First-principles data

## Hg3S2Se (space group P3m1)
DFT-PBEsol results
lowest optical phonon at the zone centre (negative if imaginary): 20.79 cm⁻¹

## Cr₂SeTe (space group P3̄m1)
PET-OMat-S (machine-learned potential) results
lowest optical phonon at the zone centre (negative if imaginary): 52.43 cm⁻¹

## Ti₄NbN₅ (space group C2/m)
GFN1-xTB (tight binding) results
lowest optical phonon at the zone centre (negative if imaginary): 120.0 cm⁻¹

## TlGaS2, sheet
HSE06@PBE results
calculated smallest direct gap: 2.079 eV